Formula, Symmetry, System, Method, Calculated band gap Eg [eV]
(10-10)-oriented LaScPd2Ga2 surface, "P-3m1, #164", film thickness 15.4 Å, HSE03+SOC, 0.0